{"compound": "GeBi2Te4", "system": "sheet", "method": "revPBE", "remark": "doubtful", "ionization potential [eV]": 4.6}
{"compound": "molybdenum zirconium nitride (MoZr5N6)", "space_group": "P-6m2", "method": "r²SCAN", "mean density of states in a window of roughly ±0.4 eV centred on EF [states/eV per atom]": 0.410}
{"compound": "TeMoO6", "space_group": "P4/mbm", "system": "at 15 GPa", "method": "LDA", "remark": "doubtful", "effective mass of electrons [mₑ]": 0.16}
{"compound": "Fe-Co-Pt-Ni compound FeCo3PtNi3", "space_group": "Pmm2", "system": "uniaxial strain ε = +1.2% along [010]", "method": "EAM (force field)", "atomic volume [Å^3/atom]": 11}
{"compound": "CdCO3", "space_group": "R-3c", "system": "at the lattice parameters of MgCO3", "method": "GGA-PBE", "lowest zone-center optical phonon frequency (negative if imaginary) [cm⁻¹]": -131.8}
{"compound": "SnSi4Ge5", "space_group": "Cm", "system": "uniaxial strain ε = +2.4% along [001]", "method": "GFN1-xTB (tight binding)", "strain energy [meV atom⁻¹]": 4.690, "uniaxial tensile stress (negative in compression) [GPa]": 2.611}
{"compound": "SnGeSi2O8", "space_group": "Pmmm", "method": "GGA-PBE", "bulk elastic modulus [GPa]": 220}
{"compound": "MgSnSeTe", "space_group": "P4/mmm", "system": "uniaxial strain ε = -1.5% along [110]", "method": "PET-OMat-S (machine-learned potential)", "atomic volume [Å^3/atom]": 27}
{"compound": "In5N2P2As", "space_group": "I-4m2", "system": "biaxial ε∥ = +1%, (001) plane", "method": "PET-OMAD-S (machine-learned potential)", "strain energy [meV atom⁻¹]": 1.306, "mean biaxial stress (tension positive) [GPa]": 0.983}
{"compound": "Ga2AlP2As", "space_group": "P3m1", "method": "PET-MAD-S 1.6 (machine-learned potential)", "bulk elastic modulus [GPa]": 74}
{"compound": "ZrTi2GeO8", "space_group": "P2", "method": "HSE06", "computed electronic band gap [eV]": 4.3}
{"compound": "HgSbSeS2", "system": "sheet, +3.2% biaxial strain in its plane", "method": "HSE06@PBE", "EA [eV]": 4.5}
{"compound": "hafnium zirconium nitride (Hf3Zr2N5)", "space_group": "R-3m", "system": "uniaxial strain ε = -1% along [1-100]", "method": "PET-OMAD-S (machine-learned potential)", "strain energy [meV atom⁻¹]": 1.167, "uniaxial tensile stress (negative in compression) [GPa]": -3.203}
{"compound": "B2AlP2Sb", "space_group": "P3m1", "system": "at the lattice parameters of B2AlP2As", "method": "PBEsol+SOC", "remark": "doubtful: the gap is so narrow that the bands may be crossed or inverted", "computed electronic band gap [eV]": 0.1}
{"compound": "Ir-Pt compound IrPt", "space_group": "R-3m", "system": "biaxial ε∥ = -1.5%, (10-10) plane", "method": "r²SCAN", "atomic volume [Å^3/atom]": 15}
{"compound": "cadmium sulfide (CdS)", "space_group": "P3m1", "system": "biaxial ε∥ = +3%, (0001) plane", "method": "r²SCAN", "effective mass of electrons [mₑ]": 0.15, "measured": "unstrained CdS (P63mc): electron mass 0.2 m_e (0 K)"}
{"compound": "IrCo3", "space_group": "P-6m2", "system": "-2% biaxial strain in the (0001) plane", "method": "GGA-PBEsol", "atomic volume [Å^3/atom]": 11}
{"compound": "WMoS2Te2", "system": "sheet, isotropic in-plane strain of +2.4%", "method": "r²SCAN", "effective mass of electrons [mₑ]": 0.39}
{"compound": "Mn-Co-Ni compound MnCoNi2", "space_group": "Pmmm", "system": "biaxial ε∥ = +1.5%, (010) plane", "method": "GGA-PBEsol", "longest center-to-vertex distance in the Ni coordination polyhedron [Å]": 2.569, "lattice strain perpendicular to the (010) planes [%]": -1.582}
{"compound": "calcium chloride (CaCl2)", "space_group": "Fm-3m", "method": "GGA-PBE", "polycrystalline Poisson's ratio ν (Hill average)": 0.354, "vL (polycrystal) [km/s]": 4.825, "polycrystalline shear wave velocity [km/s]": 2.291, "Debye temperature (elastic) [K]": 260.3}
{"compound": "Zn2SiGeP4", "space_group": "Pc", "system": "biaxial ε∥ = +1.2%, (010) plane", "method": "GGA-PBEsol", "strain energy [meV atom⁻¹]": 3.120, "mean biaxial stress (tension positive) [GPa]": 2.183}
{"compound": "CuBr2", "space_group": "C2/m", "system": "-0.8% biaxial strain in the (001) plane", "method": "PBE+D3(BJ)", "mean density of states in a window of roughly ±0.2 eV centred on EF [states/eV per atom]": 0.653, "mean Fermi velocity ⟨vF⟩ [10⁵ m/s]": 3.592, "strain energy [meV atom⁻¹]": 0.580, "mean biaxial stress (tension positive) [GPa]": -0.459}
{"compound": "Ti2NbN3", "space_group": "P-3m1", "system": "+2.4% biaxial strain in the (0001) plane, other dimensions held", "method": "SevenNet-0 (machine-learned potential)", "strain energy [meV atom⁻¹]": 21.15, "mean biaxial stress (tension positive) [GPa]": 13.66}
{"compound": "hafnium zirconium molybdenum carbide (HfZrMo2C4)", "space_group": "C2/m", "system": "-2.4% (001) biaxial strain, out-of-plane dimension fixed", "method": "GGA-PBEsol", "computed electronic band gap [eV]": 0.0}
{"compound": "hafnium zirconium tin sulfide (HfZrSn2S8)", "space_group": "C2/m", "system": "uniaxial strain ε = +1% along [010]", "method": "r²SCAN", "lattice parameter a [Å]": 12.76, "unit-cell parameter b [Å]": 7.417, "unit-cell parameter c [Å]": 7.340, "D_calc [g/cm3]": 4.438, "average distance from each atom to its closest neighbor [Å]": 2.557, "distance from zirconium to the closest atom in its first coordination shell [Å]": 2.570}
{"compound": "MgCdZn2Si2O8", "space_group": "C2", "system": "biaxial ε∥ = -0.5%, (010) plane", "method": "r²SCAN", "remark": "doubtful", "orientationally averaged effective hole mass (harmonic average) [mₑ]": 2.845}
{"compound": "Ta-Nb-Co compound TaNbCo6", "space_group": "Fm-3m", "method": "MACE-MPA-0 (machine-learned potential)", "vL (polycrystal) [km/s]": 6.028, "polycrystalline shear wave velocity [km/s]": 3.247, "Debye temperature (elastic) [K]": 469.1}
{"compound": "Ga4PAs3", "space_group": "Pc", "system": "biaxial ε∥ = +2%, (010) plane", "method": "r²SCAN", "orientationally averaged effective hole mass (harmonic average) [mₑ]": 0.135}
{"compound": "SnGeTe2", "space_group": "C2/m", "system": "biaxial ε∥ = +0.75%, (100) plane", "method": "r²SCAN", "lattice parameter a [Å]": 22.50, "unit-cell parameter b [Å]": 4.402, "unit-cell parameter c [Å]": 7.713, "D_calc [g/cm3]": 6.188, "average distance from each atom to its closest neighbor [Å]": 2.999, "distance from tin to the closest atom in its first coordination shell [Å]": 3.028}
{"compound": "Ni3Cd4", "space_group": "C2/m", "method": "PET-OMat-S (machine-learned potential)", "bulk elastic modulus [GPa]": 75}
{"compound": "Si3P4", "space_group": "P63/m", "method": "optB88-vdW", "atomic volume [Å^3/atom]": 22}
{"compound": "lead zinc sulfide (PbZnS2)", "space_group": "P3m1", "method": "GGA-PBEsol", "formation enthalpy [eV/atom]": -0.5}